[DFT-PBEsol] ordered LaIr2Sb0.5As1.5 (P-4m2), neutral antimony-on-arsenic antisite (5-fold site), 30-atom cell: DOS near EF (about ±0.4 eV) = 0.502 states/eV per atom
[HSEsol] fcc Au, substitutional silver dopant, 12.5% Ag: DOS near EF (about ±0.4 eV) = 0.254 states/eV per atom
[DFT-PBEsol] Y2Ge3 (Immm), neutral yttrium vacancy, 25-atom cell: DOS near EF (about ±0.4 eV) = 0.437 states/eV per atom
[DFT-r2SCAN] Sc2RhGa8 (Cmmm), neutral gallium vacancy (site 2 of 3), 33-atom cell: DOS near EF (about ±0.4 eV) = 0.325 states/eV per atom
[DFT-PBEsol] ordered Zr0.5Ti0.5PdSi2 (Pm), germanium-for-silicon substitution (site 4 of 4), 12.5% Ge: DOS near EF (about ±0.4 eV) = 0.445 states/eV per atom
[MVS] Heusler MnCo2Si (Fm-3m): DOS near EF (about ±0.4 eV) = 0.462 states/eV per atom, electron spin polarization in an energy window around EF = 13.41 %, highest spin magnetic moment among all atomic sites = 3.271 Bohr magnetons [observed: ordered moment = 3.6 μB (L21, for Mn)]
[DFT-HSE06] LaAu2ZnGa (F222): DOS near EF (about ±0.4 eV) = 0.514 states/eV per atom
[DFT-HSE06] Hf3Ta4NbC8 (P2/m), neutral tantalum vacancy (site 1 of 3), 32-atom cell: DOS near EF (about ±0.4 eV) = 0.173 states/eV per atom
[WC] RuPt3Cu2Al2 (Fmmm): DOS near EF (about ±0.4 eV) = 0.467 states/eV per atom
[r²SCAN+rVV10+SOC] La3Co2Ni4 (C2/m): DOS near EF (about ±0.4 eV) = 0.818 states/eV per atom
[DFT-PBEsol] MnRh3Zn4 (P4/mmm), neutral Rh vacancy (8-fold site), 32-atom cell: DOS near EF (about ±0.4 eV) = 0.544 states/eV per atom, electron spin polarization in an energy window around EF = -20.74 %, total magnetic moment per cell = 13.94 Bohr magnetons, highest spin magnetic moment among all atomic sites = 3.257 Bohr magnetons
[r²SCAN+SOC] La3GaO (P4/mmm), neutral gallium interstitial, 25-atom cell: DOS near EF (about ±0.4 eV) = 0.741 states/eV per atom
[vdW-DF-C09] TaMo2ReSe8 (Pmm2), antimony-for-molybdenum substitution (site 2 of 2), 1 in 4: DOS near EF (about ±0.4 eV) = 0.365 states/eV per atom, total magnetic moment per cell = 0.001 Bohr magnetons, highest spin magnetic moment among all atomic sites = 0.001 Bohr magnetons
[N12] A15 Ti3Ir (Pm-3n): DOS near EF (about ±0.4 eV) = 1.373 states/eV per atom
[DFT-PBEsol] Y6Ge3Se2Te (C2/m), neutral yttrium vacancy (next to 3 Ge, 2 Se and 1 Te), 36-atom cell: DOS near EF (about ±0.4 eV) = 0.364 states/eV per atom
[MVS] La8Sb5Te (I-4), molybdenum-for-antimony substitution (site 2 of 2), 1 in 10: DOS near EF (about ±0.4 eV) = 0.821 states/eV per atom